compound & symmetry & case & functional & ΔE_sub [eV] \\
\hline
In4AgPd3Ba2 & C222 & thallium dopant on an indium site (site 2 of 3), 1 in 12 & DFT-r2SCAN & 0.45 \\
Ag2PdY3 & P4/mmm & platinum dopant on a palladium site, 1 in 4 & DFT-r2SCAN & -0.90 \\